Simulation summary

We ran rev-vdW-DF2 on the reaction H2* → 2 H* on Si-terminated PtSi(011) (axes b < a < c) precovered with 5.1 H per nm² (in-plane cell area 1.58 nm²) (remark: not checked against measurements) and found that its ΔE_rxn (species adsorbed separately) is 0.17 eV.
When the reaction CHC* → CH* + C* on Ru/Si-terminated CsCl-type RuSi(110) precovered with 14.4 Si per nm² (in-plane cell area 0.97 nm²) is calculated with rev-vdW-DF2 (remark: not checked against measurements; an adsorbed state may be short-lived; the surface itself rearranges), the ΔE_rxn (species adsorbed separately) is -0.96 eV.
We ran optB88-vdW//rev-vdW-DF2 on the cleavage reaction N2H4(a) → 2 NH2(a) on the NH-covered Ru(10-15) facet (8.9 NH per square nanometre) (in-plane cell area 1.35 nm²) (remark: not checked against measurements) and found that its ΔE_rxn (species adsorbed separately) is -2.12 eV.
We ran RPBE//rev-vdW-DF2 on the reaction Si2H6* → SiH3SiH2* + H* on Ir(211) precovered with 12.8 F per nm² (1.09 nm² cell) (remark: not checked against measurements; the layer rearranges into a higher form than its reference, and a lower one may exist; a pose with a barely broken bond is lower; an adsorbed state may be short-lived; it may split as it lands; an adsorbate has partly split) and found that its ΔE_rxn (species adsorbed separately) is -0.70 eV.
When the H-transfer step from adsorbed CH3CHOH to the Ni(111) surface, CH3CHOH* → CH3CHO* + H* is calculated with rev-vdW-DF2 (remark: not checked against measurements), the ΔE_rxn (species adsorbed separately) is -0.49 eV.
When the reaction Si-CH3 + H2S → Si-SH + CH4 of one molecule with one Si-CH3 bond in hydrogenated amorphous silicon carbide (a-SiC:H, 42 at.% H, Si40C44H60 cell) (mean value for 3 representative bonds) is calculated with PBE0-D3(BJ) on r2SCAN+rVV10 geometries (remark: the same calculation in r2SCAN+rVV10 missed its lab check on reaction energies; the glass is a bond-switching model), the energy of reaction (referenced to the free gas and pristine glass, with the byproduct desorbed to the gas phase, negative when favorable) is -0.92 eV.
When the elementary step cyclo[C(CH2CH3)(SiCl2)CHCHCHCH]* → cyclo[C(CH2CH3)(SiCl)CHCHCHCH]* + Cl* on the Co/Si-terminated CoSi2(110) surface is calculated with r2SCAN+rVV10//rev-vdW-DF2 (remark: not checked against measurements), the ΔE_rxn (species adsorbed separately) is 0.02 eV.
We ran r2SCAN+rVV10//rev-vdW-DF2 on the H-transfer step from adsorbed CHCOH to the Rh(100) surface, CHCOH* → CHCO* + H* (remark: not checked against measurements) and found that its ΔE_rxn (species adsorbed separately) is 0.11 eV.
When the reaction SiH2Cl* + H* → SiH2* + HCl(g) (elimination from an adsorbed fragment; the group's Cl leaves with the other site's H) at two bonded surface atoms (Si-SiH2Cl and C-H) on otherwise H-passivated 4H-SiC (11-20) surface (in-plane supercell area of 1.07 nm²) is calculated with HSE06-D3(BJ)//r2SCAN+rVV10 (remark: not checked against measurements; the reference surface relaxed to a lower form), the reaction energy to the separated products is 3.09 eV, the reaction energy excluding product desorption is 2.85 eV and the ΔE for desorption of the volatile product is 0.24 eV.
We ran r2SCAN+rVV10 on the etch step *NbF + *F → NbF2(g) (the Nb is an adatom, and takes F from the terrace) on Nb(110) with 3.3 F per nm² on its terrace (1.23 nm² cell) (remark: not checked against measurements) and found that its ΔE_r for forming the adsorbed products, before they desorb is -0.34 eV.
We ran r2SCAN+rVV10//rev-vdW-DF2 on the H-transfer step from adsorbed CH2C(O)O to the Pt(111) surface, CH2C(O)O* → CHC(O)O* + H* (remark: not checked against measurements) and found that its ΔE_rxn (species adsorbed separately) is 0.01 eV.
When the reaction AlH3F* + ZrF3* → ZrHF3* + AlH2F* on Al-terminated D023-ZrAl3(110) is calculated with optB88-vdW//rev-vdW-DF2 (remark: this method puts whole depositions too far uphill), the ΔE_rxn (species adsorbed separately) is -0.84 eV.
We ran HSE06-D3(BJ)//r2SCAN+rVV10 on the etch step *TiCl2 + *O + HF(g) + HF(g) → *TiCl2-F + *O-H + HF(g), where F is shared with Ti (HF splitting its H-F bond over TiCl2 and O, with a second HF as the proton's relay) on chlorinated rutile TiO2(110), with 2.6 terminal Cl and 2.6 bridging Cl per nm² (at a site where one Ti atom starts bonded to O at 1.83, O at 1.84, O at 1.96, O at 2.01, Cl at 2.47, Cl at 2.50 Å, 1.15 nm² cell) (remark: not checked against measurements; includes the strain of a crowded layer; other bonds change too; sensitive to the slab's thickness; the product isn't quite the equation's) and found that its reaction energy from the separated reactants to the separated products is -0.44 eV, its ΔE from separated reactants to adsorbed products, prior to desorption is -1.40 eV and its desorption energy of the gaseous reaction product is 0.96 eV.
We ran RPBE//rev-vdW-DF2 on CH3N(CH2)CH2CH2N(CH3)CH3(ads) → CH3N(CH3)CH2CH2NCH3(ads) + CH2(ads) on NiAl(100) with Al termination (remark: not checked against measurements) and found that its ΔE_rxn (species adsorbed separately) is -1.16 eV.
When the surface reaction MoCl4* + SiCl3* → MoCl3* + SiCl4* on an Mo/Si-terminated (110) slab of tetragonal MoSi2 is calculated with RPBE//rev-vdW-DF2 (remark: this method puts whole depositions too far uphill), the ΔE_rxn (species adsorbed separately) is 0.70 eV.
When the TiSi2(131) surface step CH2CHCHC(ad) → CHCHCHC(ad) + H(ad) (Strukturbericht C54, Si/Ti-terminated, cell edges a < b < c) is calculated with RPBE//rev-vdW-DF2 (remark: not checked against measurements), the ΔE_rxn (species adsorbed separately) is 0.16 eV.
When the CH3* → CH2* + H* step on a η2-CuAl(001) slab with Al/Cu termination, Miller indices referred to axes b < c < a is calculated with r2SCAN+rVV10//rev-vdW-DF2 (remark: not checked against measurements), the ΔE_rxn (species adsorbed separately) is 0.65 eV.
We ran r2SCAN+rVV10//rev-vdW-DF2 on the dissociation of adsorbed Al(CH3)3 into adsorbed Al(CH3)2 and CH3 on the Al/Co-terminated CoAl(110) surface bearing 6.6 Cl atoms per nm² (in-plane cell area 0.91 nm²) (remark: this method puts whole depositions too far uphill; the slab's lower magnetic state isn't used) and found that its ΔE_rxn (species adsorbed separately) is -0.78 eV.
When the reaction SiH2N(C(CH3)(NCH3))(CH3)* → Me-amd* + SiH2* on Ni/Si-terminated NiSi(010) (axes b < a < c) (Me-amd: N,N'-dimethylacetamidinate) is calculated with optB88-vdW//rev-vdW-DF2 (remark: not checked against measurements), the ΔE_rxn (species adsorbed separately) is -0.68 eV.
When the reaction Ni(CH2CHCH2)2* → Ni(CH2CHCH2)(CH2CCH2)* + H* on Ni-terminated δ-Ni2Si(100) (axes b < a < c) precovered with 8.6 SiCl per nm² (in-plane cell area 1.05 nm²) is calculated with RPBE//rev-vdW-DF2 (remark: this method puts whole depositions too far uphill; the surface itself rearranges; the layer rearranges into a lower form than its reference; an adsorbed state may be short-lived; the layer has a lower arrangement that the search missed), the ΔE_rxn (species adsorbed separately) is 2.16 eV.
When the reaction W-O + NH3 → W-NH2 + H-O of one molecule with one W-O bond in amorphous WO3 (at one 1.83 Å bond picked for a low product, with the attacked W bonded to 6 O, and the leaving O to 2 W at an angle of 112° to the bond) is calculated with r2SCAN+rVV10 (remark: this method missed its lab check on reaction energies; a learned potential made the glass; other bonds change too; its cells are open ones, with large voids; the search is unsure in glasses with a metal; the attacked bond doesn't fully break), the reaction energy ΔE referenced to the isolated molecule and the bare glass, negative if favorable is -0.70 eV.
We ran RPBE//rev-vdW-DF2 on the reaction cyclo[CH(SiCl)CHCHCHCH]* → (Cp)* + SiCl* on Si-terminated HfSi(210) (axes b < c < a) (remark: not checked against measurements) and found that its ΔE_rxn (species adsorbed separately) is -0.25 eV.
We ran RPBE//rev-vdW-DF2 on Si3H8* + Br* → SiH3SiH2SiH2* + HBr* on Si-terminated TaSi2(10-12) with a Br precoverage of 7.9 per nm² (in-plane cell area 1.53 nm²) (remark: not checked against measurements; the surface itself rearranges; an adsorbed state may be short-lived; it may split as it lands; the layer rearranges into a higher form than its reference, and a lower one may exist; the layer has a lower arrangement that the search missed; may include a further rebuilding of the surface) and found that its ΔE_rxn (species adsorbed separately) is 0.18 eV.
We ran ωB97M-V//r2SCAN+rVV10 on the etch step (*O)2SiF2 + HF(g) + NH3(g) → (*O)SiF3 + *OH + NH3(g) (HF breaking the Si-O back bond, with NH3 as the proton's relay; once the site has reacted with 1 HF) on amorphous SiO2 (4.1 OH/nm²) (Si site with initial d(Si–F) = 1.57, 1.57 Å and d(Si–O) = 1.61, 1.61 Å, 1.45 nm² supercell) (remark: not checked against measurements; one patch of a glass that a learned potential made; one site of one small amorphous model; the surface is metastable, as it has a lower form) and found that its reaction energy from the separated reactants to the separated products is -0.34 eV, its most favorable ΔE_r among the sites examined, with reactants and products both at infinite separation is -0.58 eV and its ΔE from separated reactants to adsorbed products, prior to desorption is -1.02 eV.